Computed values

| compound | symmetry | theory | remark | alloy formation enthalpy from the C2/m parent compounds Sb₄Se₃Te₃ and Bi₄Se₃Te₃ [meV atom⁻¹] |
|---|---|---|---|---|
| BiSb3Se3Te3 | Cm | LDA | doubtful: it includes the strain energy of another functional's geometry | -0.919 |
| Bi3SbSe3Te3 | Cm | GGA-PBEsol | doubtful: it includes the strain energy of another functional's geometry | -0.171 |
| Bi2Sb2Se3Te3 | C2/m | LDA | doubtful: it includes the strain energy of another functional's geometry | -3.551 |